| Formula | Space group | Method | Lightness (L*) | Colour parameter a* | CIELAB b* | Colour coordinate C* (CIELAB) |
|---|---|---|---|---|---|---|
| tetragonal Al1 B2 Mo2 | P4/mbm, #127 | r²SCAN | 76 | 1 | -6 | 6 |
| orthorhombic Au1 Sr1 Zn1 | Pnma, #62 | r²SCAN | 79 | -1 | -7 | 7 |